DFT results

We ran r2SCAN on the (121) surface of vysotskite (PdS) (P42/m) and found that its ionization energy is 5.78 eV. We ran r2SCAN on Zn2MgO3 (100) (Cmc21) and found that its ionization energy is 6.47 eV. When HgMg3O4 (010) (Pmn21) is calculated with r2SCAN, the ionization energy is 6.09 eV. When Ag4SiO4 (111) (P42/n) is calculated with r2SCAN, the ionization energy is 6.10 eV. We ran r2SCAN on SnMgO3 (11-20) (R3c) and found that its ionization energy is 7.04 eV. When PHS2 (100) (Pna21) is calculated with r2SCAN, the ionization energy is 6.15 eV. We ran r2SCAN+rVV10 on a (100)-oriented surface of galena (PbS) and found that its ionization energy is 4.40 eV. In experiments on PbS (Fm-3m), the ionisation energy is 5 eV (photoemission threshold). When In3AsS3 (010) (Cm) is calculated with r2SCAN+rVV10, the ionization energy is 5.88 eV. When the (001) surface of AgIn3As2Se2 (P-4m2) is calculated with r2SCAN+rVV10, the ionization energy is 5.84 eV. We ran r2SCAN+rVV10 on wolframite TaInO4 (010) and found that its ionization energy is 7.34 eV. When the (101) surface of TaI4 (C2/m) is calculated with r2SCAN+rVV10, the ionization energy is 5.63 eV. When the (100) surface of Cu2SiO3 (Cmc21) is calculated with r2SCAN, the ionization energy is 4.90 eV.